Calculated properties

Task: estimate the ωB97M-V//ωB97X-D3(BJ) result for gaseous C5F7 (SMILES FC1=[C]C(F)(F)C(F)(F)C1(F)F) (remark: not checked against measurements).
Answer: adiabatic electron affinity Eea 3.53 eV

Task: estimate the PBEsol + Landauer transport result for P substituting for Al at the (211) twin boundary in θ-CuAl2 (2.71 solute atoms per nm²) (remark: the same calculation in r2SCAN missed its lab check on pure metals' clean boundaries; may include another fault beside the boundary; may not be converged).
Answer: solute-induced increase in specific grain boundary resistance 0.237 fΩ m², specific resistance (resistance × area) 1.10 fΩ m², ⟨R⟩, average electron reflection probability 52.2 % and Landauer conductance per unit area 0.4726 ×10¹⁵ S/m²

Q: What does r2SCAN+rVV10 give for HfCp(NMe2)3 adsorbed on bare Ti(0001) (coverage 0.84 per nm², intact) (remark: the slab's magnetism is unchecked; the slab's magnetism is probably much exaggerated; at best metastable, as a reacted form is lower in r2SCAN+rVV10)?
A: The ΔΦ is -0.92 eV and the adsorbate spin magnetic moment from Hirshfeld partitioning (absolute value) is 0.33 Bohr magnetons.

Q: What does rev-vdW-DF2//r2SCAN+rVV10 give for hydroxylated wurtzite ZnO(0001) (5.6 bridging OH nm⁻²) after Br substitution of 1.8 OH nm⁻² (1.08 nm² cell) (remark: a rebuilt layer, which a real surface needn't reach; the polar slab has an unscreened field)?
A: The surface-modification-induced change in vacuum level relative to the electrostatic potential at the slab center is 1.38 eV.

Q: What does LAK on r2SCAN geometries give for an O atom (bonded to 1 In, 1 Ga and 1 Zn; 2.80 Å from the defect) at an O vacancy holding one H (charge -1; as H on metal; the missing O was bonded to 2 Ga and 1 Zn; nearest metals Zn at 1.4 Å, Ga at 1.4 Å, Ga at 2.0 Å, Zn at 3.4 Å and Zn at 3.7 Å) in amorphous InGaZnO4 (cooled at 3 K/ps) (remark: such values missed their lab check; a learned potential made the glass; it may ionize in a larger cell; metals trap two of the electrons, and in HSE06 such forms are almost never as stable as charge +1)?
A: The ¹⁷O NMR quadrupolar coupling parameter C_Q is 5.06 MHz.

Task: estimate the r2SCAN with semicore states result for a Zn atom (bonded to 4 O at 1.87 to 2.15 Å) in amorphous In-Ga-Zn oxide (In:Ga:Zn = 1:1:2) (defect-free, quenched sample 2) (remark: such values missed their lab check; a learned potential made the glass).
Answer: nuclear quadrupole coupling constant C_Q of ⁶⁷Zn -29.6 MHz

Task: estimate the LDA result for a 5-layer stack of BN in Ab Bc Ca Bc Ca stacking (sites lettered from the bottom, anions in capitals) (remark: not checked against measurements).
Answer: difference in mean electrostatic potential at the atomic sites (layer 2 minus layer 1, counted from the bottom) 163.4 mV, difference in mean electrostatic potential at the atomic sites (layer 3 minus layer 2, counted from the bottom) 141.9 mV, difference in mean electrostatic potential at the atomic sites (layer 4 minus layer 3, counted from the bottom) -136.7 mV and difference in mean electrostatic potential at the atomic sites (layer 5 minus layer 4, counted from the bottom) 126.3 mV

Task: estimate the PW6B95-D3(BJ)//ωB97X-D3(BJ) result for the gas-phase reaction HN(CH3)2 + Si(OH)3(Si(OH)3) → SiH(OH)3 + Si(OH)3(N(CH3)2) (second reactant: a molecular model of an oxygen vacancy, which is an Si-Si bond; surface modeled: silica) (remark: not checked against measurements).
Answer: ΔH of reaction at 298 K -88.3 kJ mol⁻¹

Task: estimate the r²SCAN result for Co/Si-terminated B20 CoSi(210) with a flat, clean surface (cut with its top layer 0.18 Å above the next (Co/Si) layer, termination variant 1, primitive surface cell).
Answer: relaxation of the surface layer spacing d12 (positive if it expands) -13.0 %

Task: estimate the r2SCAN+rVV10 result for the etch step HF(g) → F (on 1 Hf) + H (on 1 O) (HF splitting its H-F bond, starting over Hf and O) on hydroxylated m-HfO2(001) (7.6 bridging OH nm⁻²) (1.06 nm² cell) (remark: not checked against measurements).
Answer: energy of the product relative to the separated reactants -1.67 eV

Q: What does HSE06 on r2SCAN geometries give for an In atom (bonded to 5 O; 3.88 Å from the defect) at interstitial H (charge +1; as a hydroxyl; nearest metals Ga at 2.6 Å, In at 2.6 Å, In at 2.6 Å, In at 3.0 Å and Zn at 3.2 Å) in amorphous In-Ga-Zn oxide (In:Ga:Zn = 3:1:1) (remark: such values missed their lab check, which had only other elements; a learned potential made the glass)?
A: The ¹¹⁵In quadrupolar coupling constant C_Q is 158 MHz.

Q: What does r2SCAN+rVV10 give for the etch step (*O)2(*SiH)SiH + H(g) → (*O)2SiH2 + *SiH• (H• breaking the Si-Si dimer bond; O inserted in two of its back bonds) on Si(100)-(2×1) passivated with one H per dimer atom (two per dimer) (1.18 nm² cell)?
A: The change in zero-point energy from the separated reactants to the product is 0.19 eV.

Q: What does RPBE//rev-vdW-DF2 give for Ir(PF3)2 adsorbed on Ir(111) (remark: the same calculation in rev-vdW-DF2 missed its lab check)?
A: The formation energy w.r.t. Ir(s) + HF(g) + PH3(g) + H2(g) is -3.25 eV.

Q: What does r2SCAN-D4//rev-vdW-DF2 give for solid Ru(C5F5)(C5H5) (C5F5 has SMILES Fc1c(F)c(F)[c-](F)c1F) (molecular crystal, space group P21/m, 2 formula units per primitive cell, hypothetical packing copied from the Fe analogue) (remark: the same calculation in rev-vdW-DF2 missed its lab check on differences between like compounds)?
A: The sublimation energy at 0 K without ZPE is 78.7 kJ mol⁻¹, the enthalpy of sublimation at 298 K is 73.1 kJ mol⁻¹ and the D4 contribution to ΔE_sub (static) is 45.2 kJ mol⁻¹.

Q: What does RPBE//rev-vdW-DF2 give for the CCCHO* + O* → CCCO* + OH* step on the (211) surface of Rh (remark: not checked against measurements)?
A: The reaction energy for separately adsorbed reactants and products is -0.81 eV.

Task: estimate the r²SCAN result for ZrO2 (polar orthorhombic Pca2₁) doped with Mg on 3.12% of the cation sublattice and charge-balanced by vacancies on 1.56% of O sites ((001) film at +1% biaxial strain, one quasi-random Zr31MgO63 cell) (remark: not checked against measurements).
Answer: theoretical E_gap (counting any defect levels) 4.06 eV

Task: estimate the r2SCAN+rVV10 result for the reaction Si-O + HF → Si-F + H-O of one molecule with one Si-O bond in low-k organosilicate glass (SiCOH) with a 2:3 CH3:Si ratio (Si27C18O45H54 supercell) (mean over 3 typical bonds) (remark: this method missed its lab check on reaction energies; the glass is a bond-switching model).
Answer: energy of reaction from the separated gas molecule and glass, negative when energetically favored -0.39 eV

Task: estimate the rev-vdW-DF2 result for B substituting for one Al atom at a depth of 4.0 Å in Al-terminated Al3Ta(110).
Answer: height of B relative to the top atomic plane of the clean surface -4.02 Å, off-centre displacement of the boron atom 0.05 Å, nearest-neighbor B–Ta distance 2.46 Å, nearest-neighbor B–Al distance 2.86 Å, Bader effective charge of B -1.00 e and largest shift in a host atom's position 0.30 Å

Q: What does HISS give for oxygen vacancy with incorporated fluorine near the interface between amorphous HfO2 and the amorphous InGaZnO4 beneath it (0.0 Å into the amorphous HfO2 from interface 1) (remark: one site in one model; includes a wider rearrangement of the stack; a lower structure may be missing; not checked against measurements)?
A: The fluorine binding energy (positive when bound, relative to the free atom) for EF at the top of the valence band of amorphous InGaZnO4 is 1.30 eV, the F binding energy with EF at midgap of a-InGaZnO4 (free-atom reference, positive = bound) is 3.08 eV and the Eb(F) at EF = EC of a-InGaZnO4 (vs. free F atom, Eb > 0 means bound) is 4.85 eV.

Task: estimate the RPBE on rescaled r2SCAN geometries result for a freestanding [110]-oriented nanowire, 1.57 nm in diameter, of copper (Cu) (Fm-3m) (43 atoms per repeat) (remark: not checked against measurements).
Answer: per-atom excess energy E_exc vs. bulk (0 K) 0.234 eV per atom and excess energy per unit nominal surface area at 0 K 1.22 J m⁻²

Task: estimate the HSE06 on r2SCAN geometries result for a Ga atom (with a share of the trapped electrons; neighbours O at 1.83, 1.87 and 1.90 Å; nearest metal Ga at 2.59 Å; 1.48 Å from the defect) at an O vacancy (charge 0; the missing O was bonded to 1 In and 2 Ga; nearest metals Ga at 1.5 Å, Ga at 1.5 Å, In at 2.3 Å, Ga at 2.7 Å and Ga at 3.5 Å) in amorphous In-Ga-Zn-O (In:Ga:Zn = 2:3:1) (remark: such values missed their lab check; a learned potential made the glass).
Answer: ⁷¹Ga quadrupole coupling constant (C_Q) -5.4 MHz and quadrupolar asymmetry parameter ηQ 0.82

Task: estimate the PBE0-D3(BJ) result for the gas-phase reaction Sr(dmp)2 → Sr(dmp) + dmp (dmp: 3-dimethylaminopropyl).
Answer: interatomic distance from strontium to the carbon atom of the leaving ligand in the reactant 2.581 Å, interatomic distance from strontium to the nitrogen atom of the leaving ligand in the reactant 2.701 Å, summed Wiberg-Mayer bond order to the departing ligand 0.45, sum of Bader atomic charges over the leaving ligand in the reactant -0.74 e and unrelaxed electronic dissociation energy 291 kJ mol⁻¹

Q: What does CCSD(T)//ωB97X-D3(BJ) give for electron-impact ion-pair formation from gas-phase SnF4 giving SnF3⁺ and F⁻ (remark: not checked against measurements)?
A: The thermochemical reaction threshold ΔE(0 K) is 11.42 eV.

Q: What does PBEsol give for the band of the antisymmetric C-H stretch of CH3 bonded to N (the highest in wavenumber of 3 such; one mode per cell) at the reacting site after the step O-H* + O-Hf(C5H5)(NMe2)2* → (O)2Hf(C5H5)(NMe2)* + HNMe2 (earlier: HfCp(NMe2)3 binds at O-H and loses NMe2 as HNMe2) on SiO2 (amorphous, surface OH: 4.1 nm⁻²) (1.5 nm² cell) (remark: one small patch, and a learned potential made the glass; the product may have lower forms)?
A: The mean length of the bonds involved in the stretch is 1.102 Å.